Crystal & Space group & System & Functional & Near-Fermi-level density of states (DOS, window half-width ≈ 0.4 eV) [states/eV per atom] \\
\hline
AuPd$_{4}$La$_{2}$Sb$_{3}$ & C222 & Pt at the Pd position (site 2 of 3), 1-in-12 replacement & DFT-LDA & 0.468 \\